We ran rev-vdW-DF2 on CN on Ni/Si-terminated NiSi(111) (remark: this method missed its lab check) and found that its formation energy (against CH4(g), NH3(g) and H2(g)) is 2.26 eV.